DFT results

MnFe2CoAl4(110) surface (space group No. 123) by r2SCAN meta-GGA => surface energy σ 1.89 J/m2
Tl2CdTaS2(0001) surface (space group No. 160) by r2SCAN+rVV10 => surface energy σ 0.40 J/m2